DFT results

With DFT (r2SCAN), we obtain for a two-dimensional crystal of ordered ZrNCl₀.₇₅I₀.₂₅ a hole eff. mass (directional harmonic avg.) of 0.510 mₑ.
With DFT (PBEsol), we obtain for a (10-10)-oriented surface of w-boron nitride in P6₃mc (film 6.6 angstroms in thickness) an ionization energy of 5.81 eV.